Simulation summary

Compound	Symmetry	System	Functional	Remark	Result	measured
SrMgSn2O6	R3	-	r²SCAN	-	effective mass of electrons 0.32 m_0	-
tetradymite-type Bi2Te2Se	-	+3% uniaxial strain along [11-20]	HSE06+D3	-	computed minimum direct band gap 0.478 eV; strain energy per atom 5.667 meV per atom; uniaxial stress (+ tensile, − compressive) 1.720 GPa	Bi2Te2Se (R-3m): band gap 0.3 eV (n-type)
C3H3BrN2S3	P21/m	-0.5% biaxial strain in the (001) plane	r2SCAN+D3(BJ)	-	average volume per atom 16.2 Å^3/atom	-
Au4AgPd	C2/m	-	LDA	-	density of states within about 0.2 eV of the Fermi energy 0.321 states/eV per atom	-
FePtPd3Mn3	Pmm2	-	SevenNet-0 (machine-learned potential)	not the ground state	average volume per atom 13.9 Å^3/atom	-
In3Ga2N4As	I-4m2	-	PET-OMat-S (machine-learned potential)	-	bulk modulus B_0 106 GPa	-
InCo2AsP	Fmm2	on the lattice of MgCo2AsP	r²SCAN	-	density of states within about 0.2 eV of the Fermi energy 0.695 states/eV per atom	-
Co2PdSi2	P4/mbm	-2.4% biaxial strain in the (100) plane	MACE-MPA-0 (machine-learned potential)	-	strain energy per atom 12.11 meV per atom; mean in-plane stress (negative in compression) -7.234 GPa	-